| formula | symmetry | case | functional | remark | result |
|---|---|---|---|---|---|
| TiSi₂ | Fddd, no. 70 | free-standing 0.62 nm thick (010) film, a the smallest lattice constant and c the largest, thickness 9 atomic layers, Si outermost on each face with the cut 0.72 Å above the next Ti layer, ordered one-sided adsorption of 4.9 F atoms per square nanometer on top, conduction parallel to [100] at 300 K | PBEsol on rescaled r2SCAN geometries | not checked against measurements | ballistic conductance divided by width (Gb/W) 2.23 G₀/nm; specific ballistic conductance Gb/A 0.281 ×10¹⁵ S/m²; per-area ballistic conductance ratio (G/A)/(G/A)_bulk 0.417; ratio of electrical conductivity to that of the bulk for a common constant relaxation time 0.179; ballistic conductance relative to the clean film along the same crystal direction 0.558 |
| Ti | P63/mmc | free-standing 2.9 nm thick (10-11) film, 26 atomic layers, both faces Ti-terminated and cut 0.37 Å above the next layer, 300 K, current along [11-2-3] | RPBE on rescaled r2SCAN geometries | not checked against measurements; functionals differ widely on its moments | ballistic conductance divided by width (Gb/W) 16.1 G₀/nm; specific ballistic conductance Gb/A 0.426 ×10¹⁵ S/m²; per-area ballistic conductance ratio (G/A)/(G/A)_bulk 0.636; ratio of electrical conductivity to that of the bulk for a common constant relaxation time 0.431; majority-spin ballistic conductance fraction G_maj/(G_maj + G_min) 48 % |
| OsAl | Pm3̄m, no. 221 | free-standing 2.97 nm thick (110) film, conduction along [001] at 300 K, 14 atomic planes thick | PBEsol + non-self-consistent spin-orbit coupling on rescaled r2SCAN geometries | not checked against measurements | ballistic conductance per unit width at E − EF = -0.2 eV 42.7 G₀/nm; ballistic conductance per unit width at E − EF = -0.1 eV 41.4 G₀/nm; ballistic conductance per unit width at E − EF = +0.1 eV 38.8 G₀/nm; ballistic conductance per unit width at E − EF = +0.2 eV 35.8 G₀/nm |
| Rh | Fm3̄m, no. 225 | free-standing 3.95 nm thick (111) film, conduction along [12̄1] at 300 K, 18 atomic planes thick | DFT-r2SCAN | not checked against measurements; magnetic here, unlike the bulk, perhaps spuriously; functionals differ widely on its moments | ballistic conductance per unit width at E − EF = -0.2 eV 94.6 G₀/nm; ballistic conductance per unit width at E − EF = -0.1 eV 92.5 G₀/nm; ballistic conductance per unit width at E − EF = +0.1 eV 92.0 G₀/nm; ballistic conductance per unit width at E − EF = +0.2 eV 92.5 G₀/nm |
| Os₂Al₃ | I4/mmm, no. 139 | free-standing 0.71 nm thick (001) film, 5-atomic-layer slab, both surfaces Al-terminated, unrelaxed spacing of 1.26 Å to the subsurface Os layer, T = 300 K, transport along [110] | PBEsol + non-self-consistent spin-orbit coupling on rescaled r2SCAN geometries | not checked against measurements | ballistic conductance per unit width at E − EF = -0.2 eV 6.69 G₀/nm; ballistic conductance per unit width at E − EF = -0.1 eV 5.44 G₀/nm; ballistic conductance per unit width at E − EF = +0.1 eV 3.69 G₀/nm; ballistic conductance per unit width at E − EF = +0.2 eV 3.43 G₀/nm |
| ZrSi₂ | Cmcm, no. 63 | free-standing 1.83 nm thick (001) film, conduction along [11̄0] at 300 K, 10 atomic planes thick | PBEsol + non-self-consistent spin-orbit coupling on rescaled r2SCAN geometries | not checked against measurements | ballistic conductance per unit width at E − EF = -0.2 eV 6.40 G₀/nm; ballistic conductance per unit width at E − EF = -0.1 eV 5.85 G₀/nm; ballistic conductance per unit width at E − EF = +0.1 eV 2.61 G₀/nm; ballistic conductance per unit width at E − EF = +0.2 eV 1.72 G₀/nm |
| Ni | Fm3̄m, no. 225 | free-standing 1.2 nm thick (111) film, conduction along [12̄1] at 300 K, 6 atomic planes thick | DFT-PBEsol | not checked against measurements | ballistic conductance per unit width at E − EF = -0.2 eV 24.6 G₀/nm; ballistic conductance per unit width at E − EF = -0.1 eV 24.2 G₀/nm; ballistic conductance per unit width at E − EF = +0.1 eV 25.1 G₀/nm; ballistic conductance per unit width at E − EF = +0.2 eV 22.5 G₀/nm |
| TaN | P-6m2 | free-standing 1.3 nm thick (0001) film, 9 atomic layers, both faces Ta-terminated, with 6.7 F atoms/nm² adsorbed in an ordered layer on the top face, 300 K, current along [11-20] | PBEsol on rescaled r2SCAN geometries | not checked against measurements; a slightly lower magnetic state may exist | ballistic conductance per unit width at E − EF = -0.2 eV 6.59 G₀/nm; ballistic conductance per unit width at E − EF = -0.1 eV 6.00 G₀/nm; ballistic conductance per unit width at E − EF = +0.1 eV 4.71 G₀/nm; ballistic conductance per unit width at E − EF = +0.2 eV 3.99 G₀/nm |
| Ni₂Al₃ | P3̄m1, no. 164 | free-standing 1.4 nm thick (11-20) film, conduction along [0001] at 300 K, 7 atomic planes thick | PBEsol on rescaled r2SCAN geometries | not checked against measurements | ballistic conductance per unit width at E − EF = -0.2 eV 10.7 G₀/nm; ballistic conductance per unit width at E − EF = -0.1 eV 10.3 G₀/nm; ballistic conductance per unit width at E − EF = +0.1 eV 9.76 G₀/nm; ballistic conductance per unit width at E − EF = +0.2 eV 9.76 G₀/nm |
| MoSi2 | I4/mmm | free-standing 0.59 nm thick (101) film, 6 atomic layers, both faces Si-terminated and cut 0.99 Å above the next Mo layer, with 7.4 N atoms/nm² adsorbed in an ordered layer on the top face, 300 K, current along [010] | PBEsol on rescaled r2SCAN geometries | not checked against measurements; partly reconstructed from the ideal cut; functionals differ widely on its moments | ballistic conductance divided by width (Gb/W) 4.33 G₀/nm; specific ballistic conductance Gb/A 0.567 ×10¹⁵ S/m²; per-area ballistic conductance ratio (G/A)/(G/A)_bulk 4.82; ratio of electrical conductivity to that of the bulk for a common constant relaxation time 2.88; ballistic conductance relative to the clean film along the same crystal direction 0.844 |
| CoSi | P2₁3, no. 198 | free-standing 0.76 nm thick (111) film, H-covered top face (3 atoms per nm², ordered), Co termination cut 0.71 Å above the next Si layer, opposite face unlike it, 12 atomic planes, current along [12̄1] at 300 K | PBEsol on rescaled r2SCAN geometries | not checked against measurements; functionals differ widely on its moments | ballistic conductance divided by width (Gb/W) 2.14 G₀/nm; specific ballistic conductance Gb/A 0.219 ×10¹⁵ S/m²; per-area ballistic conductance ratio (G/A)/(G/A)_bulk 2.84; ratio of electrical conductivity to that of the bulk for a common constant relaxation time 1.77; majority-spin ballistic conductance fraction G_maj/(G_maj + G_min) 44 %; ballistic conductance relative to the clean film along the same crystal direction 0.767 |
| Ru | P63/mmc | free-standing 2.99 nm thick (0001) film, 14 atomic layers, with 7.9 F atoms/nm² adsorbed in an ordered layer on the top face, 300 K, current along [1-100] | DFT-r2SCAN | not checked against measurements | ballistic conductance per unit width at E − EF = -0.2 eV 50.7 G₀/nm; ballistic conductance per unit width at E − EF = -0.1 eV 51.7 G₀/nm; ballistic conductance per unit width at E − EF = +0.1 eV 53.2 G₀/nm; ballistic conductance per unit width at E − EF = +0.2 eV 53.3 G₀/nm |
| Al₃Hf | I4/mmm, no. 139 | free-standing 2.96 nm thick (101) film, D0_22, 33-layer slab, both surfaces Al-terminated, cleavage plane 0.90 Å above the next Al plane, T = 300 K, transport along [11̄1̄] | PBEsol on rescaled r2SCAN geometries | not checked against measurements; partly reconstructed from the ideal cut | ballistic conductance per unit width at E − EF = -0.2 eV 17.5 G₀/nm; ballistic conductance per unit width at E − EF = -0.1 eV 16.4 G₀/nm; ballistic conductance per unit width at E − EF = +0.1 eV 13.6 G₀/nm; ballistic conductance per unit width at E − EF = +0.2 eV 12.1 G₀/nm |
| ScAl | Pm3̄m, no. 221 | free-standing 1.85 nm thick (111) film, 19-atomic-layer slab, Al termination on both surfaces, 300 K, current ∥ [12̄1] | DFT-r2SCAN | not checked against measurements | ballistic conductance divided by width (Gb/W) 5.89 G₀/nm; specific ballistic conductance Gb/A 0.247 ×10¹⁵ S/m²; per-area ballistic conductance ratio (G/A)/(G/A)_bulk 0.645; ratio of electrical conductivity to that of the bulk for a common constant relaxation time 0.350 |
| Cu | Fm3̄m, no. 225 | free-standing 1.07 nm thick (100) film, 6-atomic-layer slab, ordered Cl adsorption on the top side at a coverage of 7.8 × 10¹⁴ atoms/cm², conduction along [001] at 300 K | DFT-r2SCAN | not checked against measurements | ballistic conductance divided by width (Gb/W) 8.97 G₀/nm; specific ballistic conductance Gb/A 0.648 ×10¹⁵ S/m²; per-area ballistic conductance ratio (G/A)/(G/A)_bulk 0.585; ratio of electrical conductivity to that of the bulk for a common constant relaxation time 0.469; ballistic conductance relative to the clean film along the same crystal direction 0.631 |
| Nb₃Al | Pm3̄n, no. 223 | free-standing 0.2 nm thick (100) film, 1-layer slab, Al/Nb termination on both surfaces, 300 K, transport along the higher-conductance in-plane ⟨100⟩ direction | PBEsol on rescaled r2SCAN geometries | not checked against measurements; functionals differ widely on its moments | ballistic conductance per unit width at E − EF = -0.2 eV 3.39 G₀/nm; ballistic conductance per unit width at E − EF = -0.1 eV 2.97 G₀/nm; ballistic conductance per unit width at E − EF = +0.1 eV 3.25 G₀/nm; ballistic conductance per unit width at E − EF = +0.2 eV 3.72 G₀/nm |
| HfSi₂ | Cmcm, no. 63 | free-standing 2.43 nm thick (010) film, 16-atomic-layer slab, both surfaces Si-terminated, unrelaxed spacing of 2.10 Å to the subsurface Hf layer, T = 300 K, transport along [001] | PBEsol + non-self-consistent spin-orbit coupling on rescaled r2SCAN geometries | not checked against measurements | ballistic conductance per unit width at E − EF = -0.2 eV 15.5 G₀/nm; ballistic conductance per unit width at E − EF = -0.1 eV 14.6 G₀/nm; ballistic conductance per unit width at E − EF = +0.1 eV 12.0 G₀/nm; ballistic conductance per unit width at E − EF = +0.2 eV 12.5 G₀/nm |
| TaAs | I41md | free-standing 1.17 nm thick (001) film, 8 atomic layers, unlike faces with the top one Ta-terminated, with 8.4 F atoms/nm² adsorbed in an ordered layer on the top face, 300 K, current along the less conductive in-plane <100> axis | PBEsol on rescaled r2SCAN geometries | not checked against measurements | ballistic conductance per unit width at E − EF = -0.2 eV 4.94 G₀/nm; ballistic conductance per unit width at E − EF = -0.1 eV 3.95 G₀/nm; ballistic conductance per unit width at E − EF = +0.1 eV 4.07 G₀/nm; ballistic conductance per unit width at E − EF = +0.2 eV 5.44 G₀/nm |
| Os | P6₃/mmc, no. 194 | free-standing 1.08 nm thick (0001) film, 5-atomic-layer slab, ordered F adsorption on the top side at a coverage of 7.7 × 10¹⁴ atoms/cm², conduction along [11̄00] at 300 K | PBEsol on rescaled r2SCAN geometries | not checked against measurements | ballistic conductance per unit width at E − EF = -0.2 eV 17.2 G₀/nm; ballistic conductance per unit width at E − EF = -0.1 eV 17.5 G₀/nm; ballistic conductance per unit width at E − EF = +0.1 eV 18.4 G₀/nm; ballistic conductance per unit width at E − EF = +0.2 eV 19.0 G₀/nm |
| TaC | Fm3̄m, no. 225 | free-standing 0.89 nm thick (100) film, conduction along [011] at 300 K, 4 atomic planes thick | PBEsol on rescaled r2SCAN geometries | not checked against measurements | ballistic conductance divided by width (Gb/W) 11.7 G₀/nm; specific ballistic conductance Gb/A 1.02 ×10¹⁵ S/m²; per-area ballistic conductance ratio (G/A)/(G/A)_bulk 0.942; ratio of electrical conductivity to that of the bulk for a common constant relaxation time 0.817 |
| NiSi | Pnma, no. 62 | free-standing 1.11 nm thick (001) film, 16 atomic layers, Si termination top and bottom, bulk-truncated d12(Si–Ni) = 0.59 Å, ordered F adatoms (5.9 nm⁻²) on the top face only, 300 K, I ∥ [100] | PBEsol on rescaled r2SCAN geometries | not checked against measurements | ballistic conductance divided by width (Gb/W) 6.78 G₀/nm; specific ballistic conductance Gb/A 0.473 ×10¹⁵ S/m²; per-area ballistic conductance ratio (G/A)/(G/A)_bulk 0.723; ratio of electrical conductivity to that of the bulk for a common constant relaxation time 0.449; ballistic conductance relative to the clean film along the same crystal direction 1.09 |
| TaSi2 | P6222 | free-standing 1.09 nm thick (0001) film, 5 atomic layers, 300 K, current along [10-10] | DFT-r2SCAN | not checked against measurements | ballistic conductance per unit width at E − EF = -0.2 eV 7.07 G₀/nm; ballistic conductance per unit width at E − EF = -0.1 eV 7.86 G₀/nm; ballistic conductance per unit width at E − EF = +0.1 eV 8.21 G₀/nm; ballistic conductance per unit width at E − EF = +0.2 eV 7.51 G₀/nm |
| Ru2Al3 | I4/mmm | free-standing 0.71 nm thick (001) film, 5 atomic layers, both faces Al-terminated and cut 1.26 Å above the next Ru layer, 300 K, current along [010] | DFT-r2SCAN | not checked against measurements | ballistic conductance divided by width (Gb/W) 4.56 G₀/nm; specific ballistic conductance Gb/A 0.495 ×10¹⁵ S/m²; per-area ballistic conductance ratio (G/A)/(G/A)_bulk 1.01; ratio of electrical conductivity to that of the bulk for a common constant relaxation time 1.19 |
| Ta₂N | P3̄m1, no. 164 | free-standing 3.92 nm thick (0001) film, 24-atomic-layer slab, both surfaces Ta-terminated, unrelaxed spacing of 1.26 Å to the subsurface N layer, T = 300 K, transport along [11̄00] | PBEsol on rescaled r2SCAN geometries | not checked against measurements | ballistic conductance divided by width (Gb/W) 26.0 G₀/nm; specific ballistic conductance Gb/A 0.517 ×10¹⁵ S/m²; per-area ballistic conductance ratio (G/A)/(G/A)_bulk 0.741; ratio of electrical conductivity to that of the bulk for a common constant relaxation time 0.608 |
| TiSi | Pnma | free-standing 0.91 nm thick (010) film, 5 atomic layers, 300 K, current along [001] | DFT-r2SCAN | not checked against measurements; very sensitive to the Fermi level | ballistic conductance divided by width (Gb/W) 1.64 G₀/nm; specific ballistic conductance Gb/A 0.140 ×10¹⁵ S/m²; per-area ballistic conductance ratio (G/A)/(G/A)_bulk 0.602; ratio of electrical conductivity to that of the bulk for a common constant relaxation time 0.298 |
| Al3Ti | I4/mmm | free-standing 1.83 nm thick (101) film, D022 structure, 21 atomic layers, both faces Al-terminated and cut 0.87 Å above the next Al layer, 300 K, current along [1-1-1] | RPBE on rescaled r2SCAN geometries | not checked against measurements | ballistic conductance divided by width (Gb/W) 9.28 G₀/nm; specific ballistic conductance Gb/A 0.387 ×10¹⁵ S/m²; per-area ballistic conductance ratio (G/A)/(G/A)_bulk 0.770; ratio of electrical conductivity to that of the bulk for a common constant relaxation time 0.605 |
| Pd₂Si | P6̄2m, no. 189 | free-standing 0.19 nm thick (0001) film, 1-layer slab, Pd/Si termination on both surfaces, cleavage plane 1.75 Å above the next Pd/Si plane, 300 K, transport along [112̄0] | RPBE on rescaled r2SCAN geometries | not checked against measurements | ballistic conductance divided by width (Gb/W) 3.28 G₀/nm; specific ballistic conductance Gb/A 1.29 ×10¹⁵ S/m²; per-area ballistic conductance ratio (G/A)/(G/A)_bulk 3.59; ratio of electrical conductivity to that of the bulk for a common constant relaxation time 4.07 |
| ZrN | Fm3̄m, no. 225 | free-standing 3.04 nm thick (111) film, 23-atomic-layer slab, Zr termination on both surfaces, 300 K, current ∥ [101̄] | PBEsol + non-self-consistent spin-orbit coupling on rescaled r2SCAN geometries | not checked against measurements; functionals differ widely on its moments; run without spin, though it may be magnetic | ballistic conductance per unit width at E − EF = -0.2 eV 25.3 G₀/nm; ballistic conductance per unit width at E − EF = -0.1 eV 27.4 G₀/nm; ballistic conductance per unit width at E − EF = +0.1 eV 28.4 G₀/nm; ballistic conductance per unit width at E − EF = +0.2 eV 29.9 G₀/nm |
| TaP | I4₁md, no. 109 | free-standing 2.85 nm thick (001) film, Ta-terminated upper face, dissimilar lower face, 20 atomic layers, 300 K, current flow along the in-plane <100> axis of lower conductance | DFT-r2SCAN | not checked against measurements; magnetic here, unlike the bulk, perhaps spuriously; functionals differ widely on its moments | ballistic conductance per unit width at E − EF = -0.2 eV 11.8 G₀/nm; ballistic conductance per unit width at E − EF = -0.1 eV 9.98 G₀/nm; ballistic conductance per unit width at E − EF = +0.1 eV 5.30 G₀/nm; ballistic conductance per unit width at E − EF = +0.2 eV 4.79 G₀/nm |
| CuAl₂ | I4/mcm, no. 140 | free-standing 1.12 nm thick (101) film, 18 atomic layers, Al termination top and bottom, bulk-truncated d12(Al–Cu) = 0.34 Å, ordered H adatoms (4.3 nm⁻²) on the top face only, 300 K, I ∥ [11̄1̄] | RPBE on rescaled r2SCAN geometries | not checked against measurements | ballistic conductance divided by width (Gb/W) 7.20 G₀/nm; specific ballistic conductance Gb/A 0.487 ×10¹⁵ S/m²; per-area ballistic conductance ratio (G/A)/(G/A)_bulk 0.501; ratio of electrical conductivity to that of the bulk for a common constant relaxation time 0.298 |
| PtAl2 | Fm-3m | free-standing 0.42 nm thick (110) film, 2 atomic layers, 300 K, current along [1-10] | PBEsol on rescaled r2SCAN geometries | not checked against measurements | ballistic conductance per unit width at E − EF = -0.2 eV 4.83 G₀/nm; ballistic conductance per unit width at E − EF = -0.1 eV 4.55 G₀/nm; ballistic conductance per unit width at E − EF = +0.1 eV 5.46 G₀/nm; ballistic conductance per unit width at E − EF = +0.2 eV 4.61 G₀/nm |
| MoP | P6̄m2, no. 187 | free-standing 1.13 nm thick (11-20) film, 7-atomic-layer slab, ordered O adsorption on the top side at a coverage of 5.6 × 10¹⁴ atoms/cm², conduction along [11̄00] at 300 K | DFT-r2SCAN | not checked against measurements; magnetic here, unlike the bulk, perhaps spuriously; functionals differ widely on its moments | ballistic conductance divided by width (Gb/W) 4.08 G₀/nm; specific ballistic conductance Gb/A 0.279 ×10¹⁵ S/m²; per-area ballistic conductance ratio (G/A)/(G/A)_bulk 0.471; ratio of electrical conductivity to that of the bulk for a common constant relaxation time 0.250; majority-spin ballistic conductance fraction G_maj/(G_maj + G_min) 51 %; ballistic conductance relative to the clean film along the same crystal direction 0.938 |